Calculated properties

Pb4 Se3 Te2 Zn1 (space group #166)
functional: r²SCAN+rVV10
atomic volume: 28.6 Å³/atom

TiAlO3 (space group Pnma), +1.5% uniaxial strain along [010]
functional: DFT-r2SCAN
atomic volume: 9.0 Å³/atom

Co1 Fe4 In2 (space group #166)
functional: MACE-MPA-0 (machine-learned potential)
atomic volume: 14.2 Å³/atom

Ge2 Nb2 Si1 Ti3 Zr1 (space group #38), under biaxial strain of +1.2% in the (010) plane
functional: DFT-r2SCAN
atomic volume: 17.0 Å³/atom

Cd2Zn5Se7 (space group R3m)
functional: Stillinger-Weber (force field)
atomic volume: 24.1 Å³/atom

Co6 Nb6 Ta1 (space group #166), under biaxial strain of -1.5% in the (10-10) plane
functional: SevenNet-l3i5 (machine-learned potential)
atomic volume: 14.3 Å³/atom

S6 Se2 Sn3 Ti1 (space group #5), under biaxial strain of +0.8% in the (100) plane
functional: DFT-PBEsol
atomic volume: 23.3 Å³/atom

Hf2Si3C5 (space group I-4m2)
functional: MACE-MPA-0 (machine-learned potential)
atomic volume: 12.5 Å³/atom